tetragonal zirconium silicon telluride (space group P4/nmm) by LDA (remark: doubtful: it relaxed to a cell whose proportions differ from the given one's by over 8%) -> C44 60.23 GPa, νH 0.195, longitudinal acoustic velocity (polycrystalline average) 4.525 km s⁻¹, polycrystalline shear wave velocity 2.786 km s⁻¹, Debye temperature (elastic) 332.9 K
rhombohedral HfZrCN (space group R3m) by r²SCAN -> ΔHf -1.62 eV atom⁻¹
hexagonal TaMoS4 (space group P-6m2), (0001)-plane biaxial strain: +1% by r2SCAN+D3(BJ)-ATM -> lowest optical phonon frequency at Γ (imaginary shown as negative) 23.58 cm⁻¹
tetragonal TaTiAl2 (space group I4/mmm) by PET-OMat-S (machine-learned potential) -> incompressibility 137 GPa